Computed values

Crystal  Symmetry  Case  Method  Result
InMg2AgTe4  I-42m  gap: HSE06  Meep, on r2SCAN with the gap of HSE06  mask's best-focus shift between two pitches 6.0 nm; contrast for dense lines and spaces on the mask 94.4 %
Nd4O4Se3  Amm2  -  at 0 K, r2SCAN+rVV10  maximum r_ij^S 8.65 pm/V; maximum clamped electro-optic figure of merit n³r 268.6 pm/V; best-direction ratio of clamped n³r to the dielectric constant along the field 23.99 pm/V